Crystal	System	Theory	Remark	XPS chemical shift ΔE_b of the Ga 2p level relative to its mean in the defect-free film [eV]
amorphous InGaZnO4 cooled from the melt at 270 K/ps	Ga atom (neighbours O at 1.79, 1.86, 1.86 and 1.89 Å; nearest metal Zn at 3.11 Å), non-defective cell, melt-quench realization 2	HSE06 ΔSCF on r2SCAN geometries	not checked against measurements; a learned potential made the glass	0.24